First-principles data

Calculations on the reaction Si3H8* → SiH3SiH2SiH2* + H* on Co/Si-terminated CoSi(100) precovered with 1.9 (Cp) per nm² (1.56 nm² cell) with RPBE//rev-vdW-DF2 (remark: an adsorbate has partly split; an adsorbed state may be short-lived; it may split as it lands) yield an activation barrier from the adsorbed reactant of 0.25 eV.

With optB88-vdW//rev-vdW-DF2, we obtain for the reaction SiH3CH3* → CH3* + SiH3* on Si-terminated tetragonal WSi2(112) precovered with 12.9 O per nm² (1.24 nm² cell) (remark: the same calculation in rev-vdW-DF2 missed its lab check on clean surfaces' barriers; the surface itself rearranges; the layer rearranges into a higher form than its reference, and a lower one may exist; may include a further rebuilding of the surface) an activation barrier from the adsorbed reactant of 3.50 eV, a reverse activation barrier from the separately adsorbed products of 3.60 eV and an energy of the transition state relative to the gas-phase reactant of 2.81 eV.

With r2SCAN+rVV10//rev-vdW-DF2, we obtain for the reaction CH3CHCH3* → CH3CHCH2* + H* on Si/Ti-terminated C54-TiSi2(131) (axes a < b < c) (remark: the same calculation in rev-vdW-DF2 missed its lab check) an activation barrier from the adsorbed reactant of 0.80 eV.

With r2SCAN+rVV10//rev-vdW-DF2, we obtain for the reaction CN* → C* + N* on Al/Co-terminated CoAl(110) precovered with 3.3 I per nm² (0.91 nm² cell) (remark: the same calculation in rev-vdW-DF2 missed its lab check on clean surfaces' barriers; the slab's lower magnetic state isn't used) an activation barrier from the adsorbed reactant of 2.49 eV, a reverse activation barrier from the separately adsorbed products of 2.31 eV and an energy of the transition state less that on the clean surface, both relative to the gas of 0.18 eV.

With optB88-vdW//rev-vdW-DF2, we obtain for the splitting of surface-bound SiH3N(CH3)2 into surface-bound SiH2N(CH3)2 and one hydrogen adatom on the nickel/silicon-terminated (010) face of NiSi (b the shortest axis, c the longest) (remark: the same calculation in rev-vdW-DF2 missed its lab check) an activation barrier from the adsorbed reactant of 0.04 eV and an energy of the transition state relative to the gas-phase reactant of -1.51 eV.

Calculations on the dissociation of adsorbed CH3NH2 into adsorbed CH3NH and H on the Al/Ru-terminated RuAl(110) surface with RPBE//rev-vdW-DF2 yield an activation barrier from the adsorbed reactant of 1.32 eV and an energy of the transition state relative to the gas-phase reactant of 0.69 eV.

Calculations on the reaction Ir(EtCp)(chd)* → Ir(cyclo[C(CH2CH2)CHCHCHCH])(chd)* + H* on Ir(100) (chd: 1,3-cyclohexadiene) with r2SCAN+rVV10//rev-vdW-DF2 (remark: the same calculation in rev-vdW-DF2 missed its lab check; an adsorbed state has a lower form, perhaps behind a barrier) yield an activation barrier from the adsorbed reactant of 0.47 eV.

Calculations on the elementary step cyclo[C(O)CH2CH2CHCHCH2CH2CH]* → cyclo[C(O)CH2CH2CCHCH2CH2CH]* + H* on the Pt(111) surface with rev-vdW-DF2 (remark: this method missed its lab check) yield an activation barrier from the adsorbed reactant of 0.66 eV.

Calculations on the dissociation of adsorbed CHOH into adsorbed HCO and adsorbed H on the Si-terminated (021) surface of ZrSi2 (c < a < b setting) with RPBE//rev-vdW-DF2 yield an activation barrier from the adsorbed reactant of 0.57 eV.

With r2SCAN+rVV10//rev-vdW-DF2, we obtain for CH3CH2I* → CH3CHI* + H* on Mo(110) already carrying 10.7 × 10¹⁴ CO/cm² (1.12 nm² cell) (remark: the same calculation in rev-vdW-DF2 missed its lab check on clean surfaces' barriers) an activation barrier from the adsorbed reactant of 1.55 eV and an energy of the transition state relative to the gas-phase reactant of 0.89 eV.

With optB88-vdW//rev-vdW-DF2, we obtain for the reaction AlClI2* → AlI2* + Cl* on Al-terminated D023-ZrAl3(110) (remark: the same calculation in rev-vdW-DF2 missed its lab check) an activation barrier from the adsorbed reactant of 0.09 eV and an energy of the transition state relative to the gas-phase reactant of -2.38 eV.

Calculations on the reaction Co(iPr-dad)2* → Co(CH3CH(CH3)NCHCNCH(CH3)CH3)(iPr-dad)* + H* on Si-terminated CoSi2(111) precovered with 6.1 H per nm² (1.49 nm² cell, iPr-dad: 1,4-diisopropyl-1,4-diazabutadiene) with RPBE//rev-vdW-DF2 (remark: the reactant is unbound in this method, so this means little) yield an activation barrier from the adsorbed reactant of 1.28 eV.

With r2SCAN+rVV10//rev-vdW-DF2, we obtain for the reaction HfHCp(NH)Cl* → HfH(NH)Cl* + (Cp)* on Hf/N-terminated HfN(100) (remark: the same calculation in rev-vdW-DF2 missed its lab check; a much lower path may exist) an activation barrier from the adsorbed reactant of 1.72 eV.

Calculations on Br loss from MoO2Br2* to give MoO2Br* and Br* on the Si-terminated (110) facet of Mo3Si already carrying 8.9 Si adatoms per nm² (1.35 nm² cell) with RPBE//rev-vdW-DF2 yield an activation barrier from the adsorbed reactant of 0.09 eV, an energy of the transition state relative to the gas-phase reactant of -0.83 eV and an energy of the transition state less that on the clean surface, both relative to the gas of 0.24 eV.

With r2SCAN+rVV10//rev-vdW-DF2, we obtain for SiF3I* → SiF2I* + F* on the Mo/Si-terminated (110) surface of tetragonal MoSi2 (remark: the same calculation in rev-vdW-DF2 missed its lab check; only an estimate, as no saddle converged) an activation barrier from the adsorbed reactant of 0.65 eV and an energy of the transition state relative to the gas-phase reactant of -0.18 eV.

Calculations on the dissociation of adsorbed BH3 into adsorbed BH2 and H on Rh(100) with rev-vdW-DF2 (remark: this method missed its lab check) yield an activation barrier from the adsorbed reactant of 0.04 eV and an energy of the transition state relative to the gas-phase reactant of -2.83 eV.

Calculations on the reaction Ni(tmeda)Cl2* → Ni(tmeda)Cl* + Cl* on Al/Ni-terminated NiAl(110) precovered with 5.5 C2H5 per nm² (1.64 nm² cell, tmeda: tetramethylethylenediamine) with r2SCAN+rVV10//rev-vdW-DF2 (remark: the same calculation in rev-vdW-DF2 missed its lab check on clean surfaces' barriers; the layer has a lower arrangement that the search missed; the saddle has no imaginary mode on a rigid slab; the layer rearranges into a higher form than its reference, and a lower one may exist; the search may have missed a lower arrangement of the layer; may be bound too weakly, as this method favours another spin) yield an activation barrier from the adsorbed reactant of 0.54 eV.

Calculations on loss of one N atom from adsorbed CH2N(CH2)CH2CH2N to the surface, forming CH2CH2N(CH2)CH2* and N*, on Al-terminated Ni2Al3(10-11) with optB88-vdW//rev-vdW-DF2 (remark: the same calculation in rev-vdW-DF2 missed its lab check) yield an activation barrier from the adsorbed reactant of 1.27 eV.

Calculations on loss of one Br atom from adsorbed SiH2Br to the surface, forming SiH2* and Br*, on Si-terminated Mo5Si3(110) with RPBE//rev-vdW-DF2 yield an activation barrier from the adsorbed reactant of 0.89 eV.

Calculations on the reaction Ti(CH3NCH2)(N(CH3)2)Cl2* → Ti(N(CH3)2)Cl2* + CH3NCH2* on Si/Ti-terminated Ti5Si3(0001) with rev-vdW-DF2 (remark: this method missed its lab check; the program warned about an electronic state) yield an activation barrier from the adsorbed reactant of 0.08 eV.

With rev-vdW-DF2, we obtain for the reaction Ru(PhEt)(chd)* → Ru(cyclo[C(CH2CH2)CHCHCHCHCH])(chd)* + H* on Ru(10-15) precovered with 5.9 O per nm² (1.69 nm² cell, PhEt: ethylbenzene, chd: 1,3-cyclohexadiene) (remark: this method missed its lab check on clean surfaces' barriers; a bond is so stretched that an adsorbate may be little more than its pieces; the layer rearranges into a higher form than its reference, and a lower one may exist; the search may have missed a lower arrangement of the layer) an activation barrier from the adsorbed reactant of 0.63 eV.

With RPBE//rev-vdW-DF2, we obtain for the reaction dmap* → CH3N(CH3)CH2C(CH3)O* + H* on Al/Cu-terminated η2-CuAl(001) (axes b < c < a) (dmap: 1-dimethylamino-2-propoxide) an activation barrier from the adsorbed reactant of 1.59 eV.

Calculations on the decomposition Ni(CH2CHCH2)2* → Ni(CH2CHCH2)(CH2CHCH)* + H* over Ni-terminated δ-Ni2Si(100), indexed with b < a < c with rev-vdW-DF2 (remark: this method missed its lab check) yield an activation barrier from the adsorbed reactant of 0.75 eV.

Calculations on the elementary step CCCCC* → CCC* + C2* over Al/Cu-terminated CuAl2(101) (θ phase) with RPBE//rev-vdW-DF2 (remark: the surface itself rearranges) yield an activation barrier from the adsorbed reactant of 1.82 eV.

With RPBE//rev-vdW-DF2, we obtain for the elementary step TaBr5* → TaBr4* + Br* on TaSi2(10-12) (Si termination) with N(CH3)2 pre-adsorbed at 3.9 per nm² (1.53 nm² cell) (remark: it may split as it lands; the surface itself rearranges; the reactant is unbound in this method, so this means little) an activation barrier from the adsorbed reactant of 1.57 eV.

Calculations on the reaction Al(CH3)* → Al* + CH3* on Al-terminated Al3Ti(110) precovered with 10.7 C per nm² (1.4 nm² cell) with r2SCAN+rVV10//rev-vdW-DF2 (remark: the same calculation in rev-vdW-DF2 missed its lab check on clean surfaces' barriers; the surface itself rearranges; the layer has a lower arrangement that the search missed; the saddle has no imaginary mode on a rigid slab; may include a further rebuilding of the surface) yield an activation barrier from the adsorbed reactant of 0.63 eV.